Computed values

* Ni2CoPt6Zn3 in C2/m: GAM E_form -0.31 eV per atom
* Ta5Si in R-3m: DFT (r2SCAN) E_form -0.08 eV per atom [measured: Ta5Si (phase not stated): formation enthalpy = -135 kJ/mol, or -0.234 eV/atom (298 K)]
* RbCs3S2 in P-4m2, P = 0.5 GPa: hybrid DFT (HSE06) calculated bandgap energy 2.81 eV
* Ag3BiSe4 in P-43m: MS2 DOS near EF (about ±0.2 eV) 0.486 states/eV per atom
* Zn2MgSeTeS in Cm: DFT (PBEsol) calculated Eg^dir 1.056 eV
* VZr2Ti in F-43m: PBEsol+SOC magnetization M 0.40 μB/atom
* In2Au2MgBa in P-3m1: DFT (r2SCAN) calculated bandgap energy 0.00 eV
* Ga2In2AsP2Sb in P2, P = 1 GPa: SevenNet-l3i5 (machine-learned potential) mean atomic volume 26.0 Å³/atom
* RuMo2Ti in F-43m, P = 9 GPa: N12 (remark: doubtful) DOS near EF (about ±0.2 eV) 0.599 states/eV per atom
* AlCuNiTi in P63mc: r2SCAN+rVV10 DOS near EF (about ±0.2 eV) 0.540 states/eV per atom
* ZnPt2Rh in Cmmm, -4.5% (001) biaxial strain: DFT (LDA) mean Fermi velocity ⟨vF⟩ 4.732 10⁵ m/s, strain energy 80.90 meV per atom, average in-plane stress (σxx + σyy)/2 (tensile > 0) -19.30 GPa
* Ti2W2S7Se in P3m1: GFN1-xTB (tight binding) (remark: doubtful: it relaxed to a cell whose proportions differ from the given one's by over 8%) DOS near EF (about ±0.4 eV) 0.534 states/eV per atom
* Al4Ga3InSr2Ba2 in I4mm, strained +4.5% in shear between [110] and [001]: DFT (PBEsol) (remark: without LO-TO splitting) highest optical phonon frequency at Γ 262 1/cm
* Ti3Zr in P-6m2, on the lattice of Sc3Zr: DFT (PBEsol) calculated bandgap energy 0.00 eV [measured: unstrained Ti0.75Zr0.25 (alloy, α (hcp), P63/mmc): band gap = 0 eV (a metal, no gap)]
* Hg2Mn2MgTe5 in Imm2: r2SCAN50 (remark: not the ground state) highest spin moment of any atom 4.787 μB
* In2S2Se in I41md: DFT (PBEsol) elastic tensor component C44 11.66 GPa, highest zone-center phonon frequency of the computed cell 338.6 1/cm, Poisson's ratio from the Hill-averaged bulk and shear moduli 0.250, vL (polycrystal) 2.798 km/s, transverse sound velocity vt of the polycrystalline aggregate 1.615 km/s, θD from the mean sound velocity 170.9 K
* AlCuTi in Immm: PET-OMAD-S (machine-learned potential) mean atomic volume 14.2 Å³/atom
* In4RuFe3Sc4 in Imm2: PET-OMat-S (machine-learned potential) mean atomic volume 17.9 Å³/atom
* Zr3S4Te2 in P3m1: r2SCAN+D3(BJ) mean atomic volume 25.3 Å³/atom
* CsRbSbF5 in Amm2, -1.6% biaxial strain in the (100) plane: DFT (r2SCAN) lowest zone-centre optic mode frequency (negative when imaginary) 29.88 1/cm, average ε∞ 2.386, orientationally averaged refractive index in the long-wavelength limit 1.544
* CuPdHf2 in P4/mmm: DFT (PBEsol) E_form -0.37 eV per atom
* AlGa3BP5 in Imm2: DFT (r2SCAN) (remark: without LO-TO splitting) highest optical phonon frequency at Γ 634 1/cm
* Al4SbAs3 in P-43m: DFT (r2SCAN) direction-averaged hole mass mh (harmonic mean) 0.239 m_e, highest zone-center phonon frequency of the computed cell 393.1 1/cm, mixing enthalpy with respect to F-43m AlAs and F-43m AlSb 31.43 meV per atom
* ZnMgGeSe4 in I-4: DFT (r2SCAN) calculated Eg^dir 2.360 eV
* Be4CsP3 in P4/mmm, +1% uniaxial strain parallel to [100]: DFT (r2SCAN) (remark: doubtful) static εr 15.5
* Sn2Ru in I4/mcm, -2% (110) biaxial strain: hybrid DFT (HSE06) (remark: without LO-TO splitting) highest optical phonon frequency at Γ 258 1/cm
* InNaS2 in I-42d: DFT (PBEsol) direction-averaged hole mass mh (harmonic mean) 0.637 m_e, G_Hill 8.82 GPa, Hill-averaged Young's modulus 24.00 GPa, elastic tensor component C11 58.15 GPa, elastic tensor component C12 28.27 GPa
* LiNaRb3I5 in Imm2: hybrid DFT (HSE06) E_form -1.56 eV per atom
* NbTiGe2Si2 in F222: DFT (PBEsol) (remark: without LO-TO splitting) highest optical phonon frequency at Γ 378 1/cm
* V2GaCrO8 in C2/m: hybrid DFT (HSE06) electron effective mass m* 1.31 m_e
* AlB2P2As in Imm2, at 7.5 GPa: PBE0 calculated Eg^dir 1.678 eV
* TeAsCl in P63mc, -2.4% uniaxial strain parallel to [1-100]: r2SCAN+D3(BJ) lowest zone-centre optic mode frequency (negative when imaginary) 24.12 1/cm